First-principles data

Crystal; Symmetry; Theory; Result
MgZn3O4; #221; HSE06; "complexity factor of the electrons in HSE06 1.0; density-of-states mass of the electrons in HSE06 0.25 mₑ; electron mass in HSE06, in the lightest direction 0.25 mₑ; electron mass in HSE06, in the heaviest direction 0.25 mₑ; assured complexity factor of the electrons in HSE06 1.0; assured density-of-states mass of the electrons in HSE06 0.25 mₑ"
SrZn2P2; #164; a calculation of masses (PBEsol's bands fitted to HSE06's, without spin-orbit coupling); "complexity factor of the electrons in HSE06 6.9; density-of-states mass of the electrons in HSE06 1.23 mₑ; electron mass in HSE06, in the lightest direction 0.24 mₑ; electron mass in HSE06, in the heaviest direction 1.60 mₑ; least vertical distance from the electrons' band to the next, near its edge, in HSE06 1.84 eV; assured complexity factor of the electrons in HSE06 6.9"
Zn3In2O6; #160; HSE06; "complexity factor of the electrons in HSE06 1.0; density-of-states mass of the electrons in HSE06 0.25 mₑ; electron mass in HSE06, in the lightest direction 0.25 mₑ; electron mass in HSE06, in the heaviest direction 0.26 mₑ; least vertical distance from the electrons' band to the next, near its edge, in HSE06 1.46 eV; assured complexity factor of the electrons in HSE06 1.0"
Sr2BeSb2; #72; a calculation of masses (PBEsol's bands fitted to HSE06's, without spin-orbit coupling); "complexity factor of the electrons in HSE06 1.2; density-of-states mass of the electrons in HSE06 0.76 mₑ; electron mass in HSE06, in the lightest direction 0.42 mₑ; electron mass in HSE06, in the heaviest direction 1.15 mₑ; least vertical distance from the electrons' band to the next, near its edge, in HSE06 0.33 eV; assured complexity factor of the electrons in HSE06 1.2"